When an O atom (bonded to 1 Al at 1.87 Å and 2 Ga at 1.96 to 2.01 Å; 0.1 Å from the defect's centre; 1.5 Å into the Al0.25Ga0.75N from the interface at the Ga face (0001) of Al0.25Ga0.75N) at an N vacancy (charge +1; 1.5 Å into the Al0.25Ga0.75N from the interface at the Ga face (0001) of Al0.25Ga0.75N) in a stack of Al2O3/Al0.25Ga0.75N(0001) stack is calculated with HSE06 ΔSCF (remark: atoms' shifts narrowly missed their lab check; one small model of the interface; the glass has partly ordered; includes a wider rearrangement of the stack; atoms move off their sites), the defect-induced shift in the O 1s binding energy of the same atom is 0.43 eV.
When an O atom (bonded to 1 In and 3 Zn; 2.91 Å from the defect) at interstitial H (charge -1; as H on metal; nearest metals Zn at 1.7 Å, Zn at 1.7 Å, Zn at 2.6 Å, Zn at 2.6 Å and Zn at 2.7 Å) in a-In-Zn-O (cation ratio In:Zn = 1:3) is calculated with HSE06 on r2SCAN geometries (remark: such values missed their lab check; a learned potential made the glass; usually not the lowest form at this charge), the C_Q (e²qQ/h) of ¹⁷O is -3.11 MHz.
When the process CFBrI2(g) + e⁻ → CBrI2(g) + F⁺(g) + 2e⁻ is calculated with ωB97M-V//ωB97X-D3(BJ), the thermodynamic threshold energy at 0 K is 21.78 eV.
We ran r2SCAN + transition-state theory on interstitial H in amorphous In-Ga-Zn oxide (In:Ga:Zn = 2:1:1) (171-atom sample no. 6) (remark: a learned potential made the glass; the activation energy is too high, to judge by measurements) and found that its log10 of the defect diffusivity in cm²/s, charge +1, 100 °C is -18.3, its log10 of the defect diffusivity in cm²/s, charge +1, 200 °C is -14.8, its log10 of the defect diffusivity in cm²/s, charge +1, 300 °C is -12.6 and its log10 of the defect diffusivity in cm²/s, charge +1, 400 °C is -11.0.
We ran LDA on r2SCAN+rVV10 geometries on a short-circuited thin-film capacitor of (001)-oriented P4mm KNbO3 contacted by the SrO planes of two SrMoO3(001) electrodes (17 cation layers, NbO2-terminated, cubic perovskite SrMoO3 strained to match the film, abrupt interfaces, single domain) (remark: the same calculation in HSE06 missed its lab check; sensitive to the k-mesh; carriers spilled into the film in r2SCAN+rVV10, so barriers and fields reflect a pinned band edge, not the interface; rough, as the potential in the film isn't linear) and found that its conduction-band offset from the electrode Fermi level (P away from the interface) is -0.41 eV, its n-type Schottky barrier with polarisation pointing towards the interface is -0.42 eV, its hole injection barrier at the electrode from which the polarization points away is 1.91 eV and its hole Schottky barrier height with polarization pointing toward the interface is 1.92 eV.
When a free-standing (101) film of 6 cation layers cut from tetragonal (P42/nmc) HfO2 (indexed on a 3.6 × 3.6 × 5.2 Å cell, bare, doped with 1 Al for Hf and 1 interstitial H per 45 Å² cell, dopants in the middle layers) is calculated with r2SCAN+rVV10 (remark: not checked against measurements; the doped film is only metastable; the k-mesh can miss a band edge), the ionization potential (IP) at the face with the higher vacuum level is 7.16 eV, the ionization potential (IP) at the face with the lower vacuum level is 7.12 eV, the electron affinity of the surface with the higher vacuum level is 2.62 eV, the E_EA on the low-vacuum-level side of the slab is 2.58 eV and the calculated E_gap (counting any surface states) is 4.5 eV.
When Cs adatom on a free-standing 1H-MoS2 monolayer containing a single top-layer S vacancy (transition-state structure for through-plane migration across the sheet) is calculated with r2SCAN+rVV10, the distortion energy of the sheet is 7.99 eV.
We ran a collision-limit estimate on PBE0-D3(BJ) with Lindemann falloff on the gas-phase reaction NCCHO → NCCO + H (remark: not checked against measurements) and found that its log₁₀ k_ub (s⁻¹), upper bound at T = 300 °C and p(N2) = 100 Pa is -18.8.
When a carbon interstitial paired with a carbon interstitial in diamond (C) (charge-state-specific ground-state geometry) is calculated with HSE06 hybrid DFT, the lowest principal value of the elastic dipole tensor for q = +1, E_F = E_VBM (positive = expansive) is 19.4 eV, the middle eigenvalue of the elastic dipole tensor, charge state +1, E_F at the valence band maximum (positive for lattice expansion) is 22.1 eV and the most positive principal value of the elastic dipole tensor for charge state +1, Fermi level pinned at the VBM (positive for an expansive defect) is 122.1 eV.
When a Si atom (in a molecule with no bond to the surface; bonded to N and 3 C) of intact adsorbed SiMe3(NMe2) on α-cristobalite SiO2(101) with 4.9 single silanols per nm² (coverage 0.61 per nm²) is calculated with PBEsol ΔSCF on r2SCAN+rVV10 geometries (remark: not checked against measurements), the ΔBE(Si 2p3/2) vs. Si bonded to N and 3 C in Me3SiNMe2(g) is 0.22 eV.
We ran r2SCAN+rVV10 on the reaction MoCl4* + H2 → MoHCl3* + HCl on β-Si3N4(0001) with 6.0 OH and 6.0 NH per nm², carrying the product of O-H* + MoCl5 → O-MoCl4* + HCl (lateral cell area: 1.50 nm²) (remark: the precursor's own reaction is doubtful; the slab has a lower form) and found that its H–Cl separation at the saddle point for the bond that forms is 1.44 angstrom, its Mo–H separation at the saddle point for the bond that forms is 1.78 angstrom, its H-H distance at the transition state, for a bond that the reaction breaks is 1.08 angstrom, its d_TS(Mo–Cl) of the bond cleaved in the reaction is 2.78 angstrom, its lower limit on the imaginary-mode wavenumber at the TS is 103 cm-1 and its ZPE correction to E_TS (reference: separated reactants) is 0.11 eV.
When the reaction [C4H10O3P]H* + HfCp(NMe2)3 → [C4H10O3P]Hf(C5H5)(NMe2)2* + HNMe2 (HfCp(NMe2)3 = (cyclopentadienyl)tris(dimethylamido)hafnium) at a full inhibitor layer of butylphosphonic acid (bound by BuPO3H2 → PC4H10O3* + ½ H2; 5.4 per nm²), less one molecule per cell, on clean W(110) surface (surface cell area 1.48 nm², p = 10 Pa) is calculated with transition-state theory on rev-vdW-DF2//r2SCAN+rVV10 (remark: not checked against measurements; a higher saddle may lie on the way; an unconfirmed saddle; the reference layer relaxed to a lower form; with estimated vibrations), the activation energy of the reaction from the adsorbed state, from the local Arrhenius slope at 250 °C is 1.38 eV, the log10 of the rate constant from the adsorbed state in s⁻¹ at 250 °C is -5.1 and the base-10 logarithm of the reactive sticking coefficient, 250 °C is -20.5.